DFT results

r2SCAN+rVV10 gives the reaction Ru(EtCp)2 → C14H17Ru* + H* (by C-H scission; Ru(EtCp)2 = bis(ethylcyclopentadienyl)ruthenium) at a full inhibitor layer of butyl(dimethylamino)dimethylsilane (bound by SiMe2(nBu)(NMe2) → SiC8H20N* + ½ H2; 1.3 per nm²), less one molecule per cell, on Cu(111) (clean surface) (1.48 nm² periodic slab model) (remark: an unconfirmed saddle; the inhibitors move aside, over an unknown barrier) a partial charge of the reacting Cu atom at the transition state from Bader analysis of 0.19 e, a partial charge of the reacting C atom at the transition state from Bader analysis of -0.35 e and a partial charge of the reacting H atom at the transition state from Bader analysis of -0.15 e.